Computed values

| Compound | Case | Theory | Remark | Net spin moment of the cell [μB] |
|---|---|---|---|---|
| cubic Laves phase TaCo2 | Nb_Ta center, sublattice concentration 1/8 | rSCAN | doubtful | 24.61 |